Computed values

Task: estimate the r2SCAN meta-GGA result for a neutral vacant indium site (Va_In) (site 2 of 2) in Au2In2BiSb in P-4m2 (24-atom supercell).
Answer: density of electronic states g(E) within roughly 0.4 eV on either side of the Fermi level 0.408 states/eV per atom

Task: estimate the r2SCAN meta-GGA result for a neutral In interstitial in Pt8In2P in P4/mmm (33-atom cell).
Answer: density of electronic states g(E) within roughly 0.4 eV on either side of the Fermi level 0.303 states/eV per atom